DFT results

Compound	Space group	Theory	Result
ZrPSe	Immm	r2SCAN	CIE 1976 lightness 69; CIE a* -1; CIELAB yellow-blue coordinate b* -6; chroma C* 6
Ba2VSi2O8	P4bm, #100	r²SCAN+U shifted to the HSE06 gap	optical absorption edge at 1 μm⁻¹ (direct transitions only) 5.39 eV; calculated absorption onset relative to the band gap 1.26 eV; optical absorption edge at 10 μm⁻¹ (direct transitions only) 7.02 eV; direct absorption coefficient at 589 nm 0.00 per μm; photovoltaic efficiency limit of a 0.5 μm film from direct optical transitions 0.0 %